First-principles data

HSE06 hybrid DFT gives Sr3GeO5 (P-43m) an energy of formation of -2.56 eV per atom. r2SCAN meta-GGA predicts that Li4CoN2 (Pmm2) has a largest atomic moment of 1.96 μB, a magnetisation of 0.00 T and a lead of parallel spins over the best other order of -353 meV per magnetic atom.